{"compound": "HfO2(001) (monoclinic, clean surface)", "system": "surface Hf atom (bonded to 6 O; 0.8 Å below the adsorbate-free surface's top heavy atom) beside intact adsorbed CO, adsorbed at an areal density of 0.95/nm²", "method": "r2SCAN ΔSCF on r2SCAN+rVV10 geometries", "remark": "its lab check passed, but had no case like this; the surface is metastable, as it has a lower form; a bond of the surface opens; less sure for a transition metal in a compound", "Hf 4f7/2 CLS relative to the substrate component [eV]": 0.17, "Hf 4f7/2 core-level shift excluding final-state screening, relative to the same line of the substrate [eV]": 0.01, "core-hole screening contribution to the Hf 4f7/2 BE shift relative to the substrate signal [eV]": 0.16}